Computed values

crystal; method; remark; result
Ge/In₀.₃₇₅Ga₀.₆₂₅As₀.₈₇₅P₀.₁₂₅ interface on GaAs(110); HSE06 + SOC; this method failed a lab check: barrier for electrons; conduction band step from Ge to In₀.₃₇₅Ga₀.₆₂₅As₀.₈₇₅P₀.₁₂₅ -0.143 eV
In0.625Ga0.375As0.875Sb0.125/GaSb on GaSb(001); HSE06 + SOC; -; "conduction band step from In₀.₆₂₅Ga₀.₃₇₅As₀.₈₇₅Sb₀.₁₂₅ to GaSb 0.849 eV; valence band step from GaSb to In₀.₆₂₅Ga₀.₃₇₅As₀.₈₇₅Sb₀.₁₂₅ -0.365 eV; calculated band gap of In₀.₆₂₅Ga₀.₃₇₅As₀.₈₇₅Sb₀.₁₂₅ 0.106 eV; calculated band gap of GaSb 0.589 eV"
Sr₀.₅Pb₀.₅HfO₃/Ba₀.₅Pb₀.₅HfO₃ interface on BiIn₀.₇₅Lu₀.₂₅O₃(001); a dielectric-dependent hybrid + SOC; this method failed a lab check: barrier for electrons; conduction band step from Sr₀.₅Pb₀.₅HfO₃ to Ba₀.₅Pb₀.₅HfO₃ -0.186 eV
β-Ga2O3/β-Al0.75In0.25GaO3 on β-Al1.25Ga0.75O3(010); a dielectric-dependent hybrid + SOC; -; "conduction band step from β-Ga₂O₃ to β-Al₀.₇₅In₀.₂₅GaO₃ 0.514 eV; calculated band gap of β-Ga₂O₃ 5.26 eV; calculated band gap of β-Al₀.₇₅In₀.₂₅GaO₃ 5.68 eV"
β-Al₁.₂₅Ga₀.₇₅O₃/β-AlIn₀.₂₅Ga₀.₇₅O₃ interface on β-AlIn₀.₂₅Ga₀.₇₅O₃(010); a dielectric-dependent hybrid + SOC; -; "conduction band step from β-Al₁.₂₅Ga₀.₇₅O₃ to β-AlIn₀.₂₅Ga₀.₇₅O₃ -0.688 eV; calculated band gap of β-Al₁.₂₅Ga₀.₇₅O₃ 6.47 eV; calculated band gap of β-AlIn₀.₂₅Ga₀.₇₅O₃ 5.80 eV"
β-Al₀.₂₅In₀.₂₅Ga₁.₅O₃/β-Al₀.₇₅In₀.₅Ga₀.₇₅O₃ interface on β-Al₀.₂₅In₀.₂₅Ga₁.₅O₃(001); a dielectric-dependent hybrid + SOC; -; "conduction band step from β-Al₀.₂₅In₀.₂₅Ga₁.₅O₃ to β-Al₀.₇₅In₀.₅Ga₀.₇₅O₃ 0.0814 eV; calculated band gap of β-Al₀.₂₅In₀.₂₅Ga₁.₅O₃ 4.93 eV; calculated band gap of β-Al₀.₇₅In₀.₅Ga₀.₇₅O₃ 4.96 eV"
Zn₀.₁₈₇₅Mg₀.₈₁₂₅Se/Zn₀.₅Cd₀.₅Se interface on InP(001); HSE06 + SOC; -; "conduction band step from Zn₀.₁₈₇₅Mg₀.₈₁₂₅Se to Zn₀.₅Cd₀.₅Se -0.793 eV; valence band step from Zn₀.₅Cd₀.₅Se to Zn₀.₁₈₇₅Mg₀.₈₁₂₅Se -0.675 eV; calculated band gap of Zn₀.₁₈₇₅Mg₀.₈₁₂₅Se 3.22 eV; calculated band gap of Zn₀.₅Cd₀.₅Se 1.75 eV"
SrZrO₃/K₀.₅Na₀.₅Ta₀.₅Nb₀.₅O₃ interface on LaScO₃(001); a dielectric-dependent hybrid + SOC; this method failed a lab check: barrier for electrons; conduction band step from SrZrO₃ to K₀.₅Na₀.₅Ta₀.₅Nb₀.₅O₃ -2.08 eV
In₀.₅₆₂₅Ga₀.₄₃₇₅As/In₀.₇₅Al₀.₂₅As₀.₇₅Sb₀.₂₅ interface on InAs(001); HSE06 + SOC; -; "conduction band step from In₀.₅₆₂₅Ga₀.₄₃₇₅As to In₀.₇₅Al₀.₂₅As₀.₇₅Sb₀.₂₅ 0.298 eV; valence band step from In₀.₇₅Al₀.₂₅As₀.₇₅Sb₀.₂₅ to In₀.₅₆₂₅Ga₀.₄₃₇₅As 0.0477 eV; calculated band gap of In₀.₅₆₂₅Ga₀.₄₃₇₅As 0.208 eV; calculated band gap of In₀.₇₅Al₀.₂₅As₀.₇₅Sb₀.₂₅ 0.554 eV"
Si₀.₉₆₈₇₅Ge₀.₀₃₁₂₅/Ge interface on Si(001); HSE06 + SOC; -; "conduction band step from Si₀.₉₆₈₇₅Ge₀.₀₃₁₂₅ to Ge 0.385 eV; valence band step from Ge to Si₀.₉₆₈₇₅Ge₀.₀₃₁₂₅ -1.03 eV; calculated band gap of Si₀.₉₆₈₇₅Ge₀.₀₃₁₂₅ 1.10 eV; calculated band gap of Ge 0.455 eV"
Al0.5625Ga0.4375As0.625Sb0.375/AlAs on AlAs0.8125Sb0.1875(001); HSE06 + SOC; -; "conduction band step from Al₀.₅₆₂₅Ga₀.₄₃₇₅As₀.₆₂₅Sb₀.₃₇₅ to AlAs -0.346 eV; valence band step from AlAs to Al₀.₅₆₂₅Ga₀.₄₃₇₅As₀.₆₂₅Sb₀.₃₇₅ 0.719 eV; calculated band gap of Al₀.₅₆₂₅Ga₀.₄₃₇₅As₀.₆₂₅Sb₀.₃₇₅ 1.47 eV; calculated band gap of AlAs 1.84 eV"
GaN/In0.125Al0.1875Ga0.6875N on In0.125Al0.1875Ga0.6875N(10−10); HSE06 + SOC; -; "conduction band step from GaN to In₀.₁₂₅Al₀.₁₈₇₅Ga₀.₆₈₇₅N -0.111 eV; calculated band gap of GaN 3.10 eV"
AlAs0.625Sb0.375/AlAs0.5Sb0.5 on GaAs0.5Sb0.5(001); HSE06 + SOC; -; "conduction band step from AlAs₀.₆₂₅Sb₀.₃₇₅ to AlAs₀.₅Sb₀.₅ 0.0987 eV; valence band step from AlAs₀.₅Sb₀.₅ to AlAs₀.₆₂₅Sb₀.₃₇₅ -0.0739 eV; calculated band gap of AlAs₀.₆₂₅Sb₀.₃₇₅ 1.48 eV; calculated band gap of AlAs₀.₅Sb₀.₅ 1.50 eV"
In₀.₃₇₅Al₀.₁₈₇₅Ga₀.₄₃₇₅As/In₀.₇₅Al₀.₂₅As₀.₂₅P₀.₇₅ interface on InP(001); HSE06 + SOC; -; "conduction band step from In₀.₃₇₅Al₀.₁₈₇₅Ga₀.₄₃₇₅As to In₀.₇₅Al₀.₂₅As₀.₂₅P₀.₇₅ 0.257 eV; valence band step from In₀.₇₅Al₀.₂₅As₀.₂₅P₀.₇₅ to In₀.₃₇₅Al₀.₁₈₇₅Ga₀.₄₃₇₅As 0.370 eV; calculated band gap of In₀.₃₇₅Al₀.₁₈₇₅Ga₀.₄₃₇₅As 0.926 eV; calculated band gap of In₀.₇₅Al₀.₂₅As₀.₂₅P₀.₇₅ 1.55 eV"
In₀.₃₇₅Al₀.₆₂₅As/GaAs₀.₅₆₂₅Sb₀.₄₃₇₅ interface on InP(001); HSE06 + SOC; -; "conduction band step from In₀.₃₇₅Al₀.₆₂₅As to GaAs₀.₅₆₂₅Sb₀.₄₃₇₅ -0.250 eV; valence band step from GaAs₀.₅₆₂₅Sb₀.₄₃₇₅ to In₀.₃₇₅Al₀.₆₂₅As -0.670 eV; calculated band gap of In₀.₃₇₅Al₀.₆₂₅As 1.61 eV; calculated band gap of GaAs₀.₅₆₂₅Sb₀.₄₃₇₅ 0.690 eV"
GaSb/In₀.₁₂₅Ga₀.₈₇₅Sb interface on GaSb(001); HSE06 + SOC; -; "conduction band step from GaSb to In₀.₁₂₅Ga₀.₈₇₅Sb -0.0884 eV; valence band step from In₀.₁₂₅Ga₀.₈₇₅Sb to GaSb -0.0479 eV; calculated band gap of GaSb 0.589 eV; calculated band gap of In₀.₁₂₅Ga₀.₈₇₅Sb 0.453 eV"
In₀.₁₈₇₅Al₀.₁₂₅Ga₀.₆₈₇₅As₀.₅P₀.₅/GaAs₀.₅P₀.₅ interface on GaAs(001); HSE06 + SOC; -; "conduction band step from In₀.₁₈₇₅Al₀.₁₂₅Ga₀.₆₈₇₅As₀.₅P₀.₅ to GaAs₀.₅P₀.₅ 0.0753 eV; valence band step from GaAs₀.₅P₀.₅ to In₀.₁₈₇₅Al₀.₁₂₅Ga₀.₆₈₇₅As₀.₅P₀.₅ -0.119 eV; calculated band gap of In₀.₁₈₇₅Al₀.₁₂₅Ga₀.₆₈₇₅As₀.₅P₀.₅ 1.78 eV; calculated band gap of GaAs₀.₅P₀.₅ 1.73 eV"
MgS₀.₇₅Te₀.₂₅/Hg₀.₃₁₂₅Zn₀.₆₈₇₅S₀.₅Se₀.₅ interface on MgS₀.₇₅Te₀.₂₅(001); HSE06 + SOC; -; "conduction band step from MgS₀.₇₅Te₀.₂₅ to Hg₀.₃₁₂₅Zn₀.₆₈₇₅S₀.₅Se₀.₅ -1.34 eV; valence band step from Hg₀.₃₁₂₅Zn₀.₆₈₇₅S₀.₅Se₀.₅ to MgS₀.₇₅Te₀.₂₅ -0.295 eV; calculated band gap of MgS₀.₇₅Te₀.₂₅ 3.11 eV; calculated band gap of Hg₀.₃₁₂₅Zn₀.₆₈₇₅S₀.₅Se₀.₅ 1.47 eV"
β-Al₁.₂₅Ga₀.₇₅O₃/β-Al₀.₇₅In₀.₅Ga₀.₇₅O₃ interface on β-Ga₂O₃(010); a dielectric-dependent hybrid + SOC; -; "conduction band step from β-Al₁.₂₅Ga₀.₇₅O₃ to β-Al₀.₇₅In₀.₅Ga₀.₇₅O₃ -1.30 eV; calculated band gap of β-Al₁.₂₅Ga₀.₇₅O₃ 6.37 eV; calculated band gap of β-Al₀.₇₅In₀.₅Ga₀.₇₅O₃ 4.96 eV"
Zn₀.₃₁₂₅Mg₀.₆₈₇₅Se/Zn₀.₁₂₅Mg₀.₈₇₅Se interface on InP(001); HSE06 + SOC; -; "conduction band step from Zn₀.₃₁₂₅Mg₀.₆₈₇₅Se to Zn₀.₁₂₅Mg₀.₈₇₅Se 0.103 eV; valence band step from Zn₀.₁₂₅Mg₀.₈₇₅Se to Zn₀.₃₁₂₅Mg₀.₆₈₇₅Se 0.198 eV; calculated band gap of Zn₀.₃₁₂₅Mg₀.₆₈₇₅Se 2.99 eV; calculated band gap of Zn₀.₁₂₅Mg₀.₈₇₅Se 3.30 eV"
Al₀.₂₅Ga₀.₇₅As₀.₇₅P₀.₂₅/Al₀.₉₃₇₅Ga₀.₀₆₂₅As interface on AlAs₀.₈₁₂₅P₀.₁₈₇₅(001); HSE06 + SOC; -; "conduction band step from Al₀.₂₅Ga₀.₇₅As₀.₇₅P₀.₂₅ to Al₀.₉₃₇₅Ga₀.₀₆₂₅As -0.226 eV; valence band step from Al₀.₉₃₇₅Ga₀.₀₆₂₅As to Al₀.₂₅Ga₀.₇₅As₀.₇₅P₀.₂₅ 0.294 eV; calculated band gap of Al₀.₂₅Ga₀.₇₅As₀.₇₅P₀.₂₅ 1.86 eV; calculated band gap of Al₀.₉₃₇₅Ga₀.₀₆₂₅As 1.93 eV"
In₀.₀₆₂₅Al₀.₁₂₅Ga₀.₈₁₂₅As/GaAs₀.₈₁₂₅P₀.₁₈₇₅ interface on GaAs(001); HSE06 + SOC; -; "conduction band step from In₀.₀₆₂₅Al₀.₁₂₅Ga₀.₈₁₂₅As to GaAs₀.₈₁₂₅P₀.₁₈₇₅ 0.0785 eV; valence band step from GaAs₀.₈₁₂₅P₀.₁₈₇₅ to In₀.₀₆₂₅Al₀.₁₂₅Ga₀.₈₁₂₅As 0.0219 eV; calculated band gap of In₀.₀₆₂₅Al₀.₁₂₅Ga₀.₈₁₂₅As 1.36 eV; calculated band gap of GaAs₀.₈₁₂₅P₀.₁₈₇₅ 1.46 eV"
Cd0.5625Mg0.4375Se0.0625Te0.9375/CdTe on CdTe(001); HSE06 + SOC; -; "conduction band step from Cd₀.₅₆₂₅Mg₀.₄₃₇₅Se₀.₀₆₂₅Te₀.₉₃₇₅ to CdTe -0.334 eV; valence band step from CdTe to Cd₀.₅₆₂₅Mg₀.₄₃₇₅Se₀.₀₆₂₅Te₀.₉₃₇₅ -0.271 eV; calculated band gap of Cd₀.₅₆₂₅Mg₀.₄₃₇₅Se₀.₀₆₂₅Te₀.₉₃₇₅ 1.87 eV; calculated band gap of CdTe 1.27 eV"
In₀.₁₂₅Ga₀.₈₇₅Sb/Al₀.₃₁₂₅Ga₀.₆₈₇₅As₀.₃₇₅Sb₀.₆₂₅ interface on InAs(001); HSE06 + SOC; -; "conduction band step from In₀.₁₂₅Ga₀.₈₇₅Sb to Al₀.₃₁₂₅Ga₀.₆₈₇₅As₀.₃₇₅Sb₀.₆₂₅ 0.0246 eV; valence band step from Al₀.₃₁₂₅Ga₀.₆₈₇₅As₀.₃₇₅Sb₀.₆₂₅ to In₀.₁₂₅Ga₀.₈₇₅Sb 0.298 eV; calculated band gap of In₀.₁₂₅Ga₀.₈₇₅Sb 0.468 eV; calculated band gap of Al₀.₃₁₂₅Ga₀.₆₈₇₅As₀.₃₇₅Sb₀.₆₂₅ 0.790 eV"